Computed values

cubic ScN (space group Fm-3m, No. 225), (111)[11-2] shear loading, all other σij = 0 by DFT (r2SCAN) (remark: on a k-mesh that may miss the band edges; past the first instability in r2SCAN) → theoretical band gap (at 10.5% shear strain) 0.03 eV, theoretical band gap (at 14% shear strain) 0.00 eV, theoretical band gap (at 17.5% shear strain) 0.00 eV, theoretical band gap (at 21% shear strain) 0.00 eV, theoretical band gap (at 24.5% shear strain) 0.00 eV, theoretical band gap (at 28% shear strain) 0.00 eV
cubic CdTe (space group F-43m, No. 216), (001)[110] shear loading, all other σij = 0 by DFT (r2SCAN) (remark: on a k-mesh that may miss the band edges) → theoretical band gap (at 0% shear strain) 1.16 eV, theoretical band gap (at 1.4% shear strain) 1.12 eV, theoretical band gap (at 3.5% shear strain) 1.07 eV, theoretical band gap (at 7% shear strain) 0.98 eV, theoretical band gap (at 10.5% shear strain) 0.90 eV, theoretical band gap (at 14% shear strain) 0.85 eV